First-principles data

| Crystal | Space group | Theory | Calculated band gap Eg [eV] |
|---|---|---|---|
| In₂GeTe₄ | I4̄ | HSE06 hybrid DFT | 1.1 |